Computed values

* Li2MgBr4 (Cmmm), [010] axis strained uniaxially by +0.8%: r²SCAN volume 24 Å³ per atom
* LaCuAl (P-6m2): optB88-vdW lowest optical phonon at the zone centre (negative if imaginary) 114.6 cm⁻¹